DFT results

* SrCaPb$_{2}$Te$_{4}$ (space group Imma): TM (remark: doubtful: it includes the strain energy of another functional's geometry) formation energy -1.04 eV/atom